Computed values

[PBEsol] LaAu2ZnGa (I-4m2), (100) surface, 4.3 Å film: density of states within about 0.2 eV of the Fermi level = 1.206 states/eV per atom